First-principles data

Calculations on a chlorine-on-selenium substitution (site 3 of 4) in orthorhombic TaMo₃Se₈ (Pmm2, orthorhombic) (1 in every 16 substituted) with rev-vdW-DF2 yield a density of electronic states g(E) within roughly 0.4 eV on either side of the Fermi level of 0.391 states/eV per atom.
With HSE, we obtain for Se substituting for S (4-fold site) in LaScNiS3 (P21/m) (1 in 12) a substitution energy of 0.34 eV.
Calculations on orthorhombic Cs₃RbCd₂Sn₂Te₈ (P222, orthorhombic) with LC-ωPBE (remark: doubtful: it includes the strain energy of another functional's geometry) yield a mixing energy relative to Rb₂CdSnTe₄ and Cs₂CdSnTe₄ in the I4̄2m structure of 1.820 meV atom⁻¹.
With optB88-vdW, we obtain for a tungsten-on-scandium substitution in hexagonal scandium monosulphide (P6₃/mmc, hexagonal) (1 in every 16 substituted) a density of electronic states g(E) within roughly 0.4 eV on either side of the Fermi level of 0.500 states/eV per atom.
With HISS, we obtain for a slab model of the (112̄0) surface of MgTi₃O₆ (approximately 8 Å thick, indexed in the ordered unit cell, with Se on the outermost O sites) a theoretical smallest direct gap of 1.149 eV.
Calculations on a slab model of the (110) surface of MgScAu₂ (thickness ~9 Å, Zn replacing the outermost Au atoms) with r²SCAN yield a work function φ of 3.88 eV.
Calculations on monoclinic VMoNbS₆ (Cm, monoclinic) with r²SCAN yield a density of electronic states g(E) within roughly 0.2 eV on either side of the Fermi level of 0.354 states/eV per atom.
With MEAM (force field), we obtain for tetragonal CoCu₈ (I4/mmm, tetragonal) a second-order elastic constant C44 of 79.18 GPa, a ν (Hill average) of 0.337, a longitudinal wave speed cL in a polycrystal of 4.977 km/s, a vt (polycrystal) of 2.471 km/s and a Debye temperature ΘD from the average sound velocity of 362.7 K.